α-quartz SiO2(10-10) surface with vicinal silanols at 7.6 per square nanometre, C atom (bonded to 3 H and Al; C-Al 1.95 Å) of intact adsorbed AlMe2Cl, coverage 0.76 per nm² by r2SCAN ΔSCF on r2SCAN+rVV10 geometries (remark: not checked against measurements) => shift in C 1s binding energy from that of C bonded to 3 H and Al in gas-phase dimethylaluminum chloride (DMAC) -1.30 eV, initial-state term of the C 1s core-level shift versus C with 3 H and Al neighbours in AlMe2Cl vapour -0.65 eV, C 1s core-level shift, final-state (screening) term, referenced to C bound to 3 H and Al in gaseous Al(CH3)2Cl -0.65 eV